{"compound": "InCrSeF2", "space_group": "P4/mmm", "method": "DFT-r2SCAN", "ε″ (interband, 0.5 eV)": 5.7, "ε″ (interband, 0.75 eV)": 2.6, "ε″ (interband, 1 eV)": 1.7, "ε″ (interband, 1.25 eV)": 2.1, "ε″ (interband, 1.5 eV)": 1.9, "ε″ (interband, 2 eV)": 1.5}
{"compound": "CoIrZn6", "space_group": "Pmm2", "method": "DFT-r2SCAN", "net magnetic moment μ [μB/atom]": 0.00}
{"compound": "Cu3GeO4", "space_group": "Cm", "method": "DFT-r2SCAN", "shear elastic modulus [GPa]": 30.4, "modulus of elasticity [GPa]": 82.6, "Poisson's ratio σ": 0.36, "mass density [g/cc]": 5.83, "bulk modulus of elasticity [GPa]": 81.4, "universal anisotropy factor AU": 2.6}
{"compound": "Zr2Ru3Bi2", "space_group": "R3m", "method": "DFT-r2SCAN", "electron eff. mass (ab plane) [mₑ]": 0.60, "electron effective mass me* along the c direction [mₑ]": 0.46}